Calculated properties

PBE run on CNb₂S MAX phase(11-20) slab, film thickness 8.2 Å finished: electron work function = 4.08 eV
PBE run on HfN₃TiZr(010) slab in #44, film thickness 4.5 Å finished: electron work function = 2.70 eV
PBE run on N₂RuZr(11-20) slab in #166, film thickness 8.3 Å finished: electron work function = 3.95 eV
PBE run on IrO₄Pt(100) slab in #113, film thickness 9.1 Å finished: electron work function = 6.66 eV
PBEsol run on LaSb2 in Cmce, (110) surface, 6.7 Å film finished: electron work function = 3.92 eV
LDA run on Ir₅Ru(100) slab in #12, film thickness 8.8 Å finished: electron work function = 5.76 eV
optB88-vdW run on C₃Ta₂Zr(10-10) slab in #164, film thickness 5.5 Å finished: electron work function = 4.88 eV
r2SCAN run on TiNiGe in Pnma, (010) surface, 5.6 Å film finished: electron work function = 4.62 eV
PBEsol run on Pb₂SSe(010) slab in #12, film thickness 10.5 Å finished: electron work function = 4.23 eV
PBE run on MoNb(100) slab in #65, film thickness 8.1 Å finished: electron work function = 3.73 eV
PBEsol run on BaLi₄P₂(110) slab in #141, film thickness 4.9 Å finished: electron work function = 3.29 eV
PBEsol run on IrPtSi₂(010) slab in #11, film thickness 5.3 Å finished: electron work function = 4.90 eV
PBE run on NiRu₃(110) slab in #47, film thickness 8.6 Å finished: electron work function = 5.19 eV
LDA run on AuZr₂(100) slab in #139, film thickness 9.9 Å finished: electron work function = 3.73 eV
PBE run on C₄Ti₃W(11-20) slab in #166, film thickness 6.1 Å finished: electron work function = 3.87 eV
PBE+D3(BJ) run on δ′-Al₃Li(111) slab, film thickness 16.3 Å finished: electron work function = 3.91 eV
rev-vdW-DF2 run on GeSiW(110) slab in #107, film thickness 6.9 Å finished: electron work function = 4.52 eV
PBEsol run on Fe₄Ni, thin (001)-oriented layer, approx. thickness 7 Å, Mn instead of the outermost Fe (remark: doubtful) finished: electron work function = 4.58 eV
r2SCAN run on TiP-type HfAs in P63/mmc, (11-20) surface, 5.6 Å film finished: electron work function = 4.05 eV
MS2 run on Zn, thin (0001)-oriented layer, with a thickness of about 7 Å finished: electron work function = 4.42 eV
PBE run on L12 Ni₃Pd(111) slab, film thickness 4.2 Å finished: electron work function = 5.04 eV
optB86b-vdW run on GeSiTaTi(010) slab in #8, film thickness 7.1 Å finished: electron work function = 4.44 eV
LDA run on CoPd, thin (100)-oriented layer, ≈8-Å-thick layer, film plane {110} in the underlying cubic frame, outermost Pd exchanged for Ir finished: electron work function = 5.04 eV
PBE run on CoGe₂Ni(010) slab in #26, film thickness 17.9 Å finished: electron work function = 4.41 eV
PBE run on NiCuAl in Imm2, (100) surface, 4.1 Å film finished: electron work function = 4.39 eV
PBE run on CuNiRu(110) slab in #107, film thickness 5.5 Å finished: electron work function = 4.75 eV
HSEsol run on Te-I(0001) slab, film thickness 15.9 Å finished: electron work function = 4.93 eV [experiment: Te (A8, P3121): work function = 4.73 eV (thermionic)]
PBEsol run on NiAs-type PtSn in P63/mmc, (11-20) surface, 8.2 Å film finished: electron work function = 4.65 eV
rev-vdW-DF2 run on N₃TaW₂(11-20) slab in #187, film thickness 7.3 Å finished: electron work function = 4.75 eV
PBEsol run on α-P₂W(100) slab, film thickness 14.8 Å finished: electron work function = 4.66 eV
PBEsol run on N₂TaW(11-20) slab in #156, film thickness 4.5 Å finished: electron work function = 3.54 eV
vdW-DF2 run on AlFeP₂S₆, isolated sheet (remark: doubtful) finished: electron work function = 4.59 eV